Simulation summary

DFT (r2SCAN) gives InZrN in P3m1 a volume of 16.7 Å³/atom.